Calculated properties

In2AlGa5Te4S4 (space group Cm) was studied in HSE06+D3, where its calculated bandgap energy equals 0.57 eV.
Tl substituting for Ga in LaPdGaAl (space group R3m) (1 in 8) was studied in r²SCAN+SOC, where its density of electronic states g(E) within roughly 0.4 eV on either side of the Fermi level equals 0.639 states/eV per atom.
A 2D sheet of Sn<sub>2</sub>NiF<sub>6</sub> (space group P-3, trigonal) (1L) was studied in HISS, where its calculated bandgap energy equals 5.67 eV.
Neutral V<sub>Pt</sub> (12-fold site) in YPt<sub>3</sub>P (space group I4mm, tetragonal) (supercell of 25 atoms) was studied in DFT-PBEsol, where its density of electronic states g(E) within roughly 0.4 eV on either side of the Fermi level equals 0.465 states/eV per atom.
Li3Tl (space group Fm-3m) was studied in MS1, where its density of electronic states g(E) within roughly 0.4 eV on either side of the Fermi level equals 0.381 states/eV per atom.
Within DFT-r2SCAN, Cd<sub>7</sub>HgS<sub>7</sub>Se (space group R3m, rhombohedral) is found to have a lattice parameter along the a axis of 4.182 Å and a c lattice constant of 82.02 Å.
Within DFT-r2SCAN, Ba<sub>4</sub>Bi<sub>2</sub>O (space group I4mm, tetragonal) is found to have a cell volume per atom of 37.9 Å^3/atom.
PtPd<sub>4</sub>Bi (space group C2/m, monoclinic) was studied in SOGGA, where its density of electronic states g(E) within roughly 0.4 eV on either side of the Fermi level equals 0.820 states/eV per atom.
Within r²SCAN+SOC, Nb<sub>2</sub>VRu<sub>6</sub>Zn<sub>3</sub> (space group Immm, orthorhombic) is found to have a cell volume per atom of 14.1 Å^3/atom.
AgCrTe<sub>2</sub> (10-10) (space group R-3m, rhombohedral) (5.7 Å thick layer) was studied in DFT-r2SCAN, where its mean nearest-neighbour distance equals 2.693 Å, its separation of the film's two opposite outermost atomic planes equals 6.343 Å and its shortest interatomic distance equals 2.617 Å.
MgZnS<sub>2</sub> (space group P-4m2, tetragonal) was studied in DFT-r2SCAN, where its lattice parameter along the a axis equals 3.901 Å and its c lattice constant equals 5.546 Å.
Within DFT-HSE06, Sb<sub>S</sub> (4-fold site) in MgTa<sub>2</sub>S<sub>4</sub> (space group Imm2, orthorhombic) (1 in every 20 substituted) is found to have a ΔE<sub>sub</sub> of 3.28 eV.
Zn<sub>Al</sub> (site 1 of 2) in Ga<sub>4</sub>Al<sub>3</sub>Sb<sub>7</sub> (space group P1, triclinic) (1 in every 6 substituted) was studied in PET-OMat-S (machine-learned potential), where its ΔE<sub>sub</sub> equals 0.28 eV.
Neutral V<sub>As</sub> (site 2 of 2) in Ga<sub>6</sub>P<sub>2</sub>As<sub>3</sub>Sb (space group Pmm2, orthorhombic) (vs. pure elements, 24 atoms/cell) was studied in optB86b-vdW (remark: doubtful: it includes the strain energy of another functional's geometry), where its formation energy E<sub>f</sub> equals 2.55 eV.
Within HSE12s, Sc<sub>5</sub>CSe<sub>4</sub> (space group I4/m, tetragonal) is found to have a density of electronic states g(E) within roughly 0.4 eV on either side of the Fermi level of 0.399 states/eV per atom.
La<sub>6</sub>Ga<sub>2</sub>BC (space group Cm, monoclinic) was studied in DFT-r2SCAN, where its mean interatomic distance between carbon and its 6 nearest neighbouring atoms equals 2.639 Å and its mean interatomic distance between boron and its 6 nearest neighbouring atoms equals 2.710 Å.
Within DFT-PBEsol, Ce substituting for Zr in rock-salt ZrC (space group Fm-3m) (1 in 16) is found to have a density of electronic states g(E) within roughly 0.4 eV on either side of the Fermi level of 0.197 states/eV per atom.
Within DFT-r2SCAN, NiB<sub>4</sub> (11-20) (space group R-3m, rhombohedral) (8.7 Å thick layer) is found to have a mean nearest-neighbour distance of 1.728 Å, a separation of the film's two opposite outermost atomic planes of 7.122 Å and a shortest interatomic distance of 1.617 Å.
Within optPBE-vdW, Y3PtIn3Sn2 (space group P-62m) (remark: doubtful: it includes the strain energy of another functional's geometry) is found to have an enthalpy of formation of -0.67 eV per atom.
Within DFT-PBEsol, MgCd<sub>2</sub>STe<sub>2</sub> (space group Cm, monoclinic) is found to have an elastic-constant Debye temperature T<sub>D</sub> of 183.8 K.
The (10-10) surface of Ba2MgF6 (space group P-3m1) (5.0 Å film) was studied in DFT-r2SCAN, where its conduction band minimum below the vacuum level equals 0.32 eV.
Mo substituting for Nb in Nb3In (space group Pm-3n) (1 in 24) was studied in DFT-r2SCAN, where its density of electronic states g(E) within roughly 0.4 eV on either side of the Fermi level equals 1.168 states/eV per atom.
keithconnite (Pd<sub>20</sub>Te<sub>7</sub>) was studied in rev-vdW-DF2, where its density of electronic states g(E) within roughly 0.4 eV on either side of the Fermi level equals 0.453 states/eV per atom.
Neutral H<sub>i</sub> in ZrTi<sub>2</sub>N<sub>3</sub> (space group P-3m1, trigonal) (vs. pure elements, 48 atoms/cell) was studied in PET-OMAD-S (machine-learned potential), where its formation energy E<sub>f</sub> equals 1.51 eV.
Neutral V<sub>Sb</sub> (4-fold site) in MgLa<sub>2</sub>Ni<sub>4</sub>Sb<sub>3</sub> (space group P-4m2, tetragonal) (supercell of 30 atoms) was studied in DFT-r2SCAN, where its density of electronic states g(E) within roughly 0.4 eV on either side of the Fermi level equals 0.701 states/eV per atom.
Cd substituting for In in SrScPt2In (space group I-4m2) (1 in 5) was studied in HSE12s, where its density of electronic states g(E) within roughly 0.4 eV on either side of the Fermi level equals 0.498 states/eV per atom.
NiPd<sub>3</sub>Ge<sub>4</sub> (space group Cc, monoclinic) was studied in r²SCAN+rVV10, where its calculated bandgap energy equals 0.00 eV.
Ni<sub>Ga</sub> in Mo<sub>2</sub>Ga<sub>2</sub>C (space group P6<sub>3</sub>/mmc, hexagonal) (1 in every 16 substituted) was studied in PET-OMat-S (machine-learned potential), where its ΔE<sub>sub</sub> equals 1.13 eV.
ZnTiO<sub>3</sub> (100) (space group P-1, triclinic) (9.9 Å thick layer) was studied in DFT-HSE06, where its mean nearest-neighbour distance equals 1.823 Å, its separation of the film's two opposite outermost atomic planes equals 8.555 Å and its shortest interatomic distance equals 1.745 Å.
Neutral Mo<sub>Nb</sub> in NbW<sub>4</sub>Mo<sub>5</sub> (space group P4/mmm, tetragonal) (vs. pure elements, 40 atoms/cell) was studied in DFT-r2SCAN, where its formation energy E<sub>f</sub> equals 0.36 eV.
Mn<sub>Ti</sub> in TiRu<sub>3</sub>RhAl<sub>3</sub> (space group P4mm, tetragonal) (1 in every 4 substituted) was studied in DFT-r2SCAN, where its lattice parameter along the a axis equals 3.004 Å, its c lattice constant equals 11.99 Å, its avg. dopant–NN distance (14 neighbors) equals 2.792 Å and its atomic volume change ΔΩ/Ω<sub>0</sub> equals -0.489 %.
SrCaSi (space group P4/nmm) was studied in DFT-PBEsol, where its shear modulus (VRH average) equals 20.55 GPa, its VRH Young's modulus equals 51.48 GPa, its C<sub>11</sub> equals 67.91 GPa, its C<sub>12</sub> equals 5.00 GPa, its C<sub>13</sub> equals 26.36 GPa and its C<sub>33</sub> equals 63.70 GPa.